First-principles data

| Formula | Space group | System | Theory | Remark | Result |
|---|---|---|---|---|---|
| CoNiCuSi | F-43m | - | GGA-PBEsol | doubtful | maximum local spin moment 0.000 μ_B; spin polarisation near the Fermi level -0.96 % |
| FePt₂ (0 0 1) surface | I4/mmm | 17.0 Å thin film | DFT-LDA | doubtful: it includes the strain energy of another functional's geometry | γ_surf 2.25 J m-2 |
| Au₃In₅Sb | Imm2 | - | GGA-PBEsol | - | bulk modulus B 74 GPa |
| ScRhCu4 | F-43m | neutral Sc-on-Cu antisite, 24-atom cell, from the pure elements | GGA-PBEsol | - | formation energy 0.04 eV |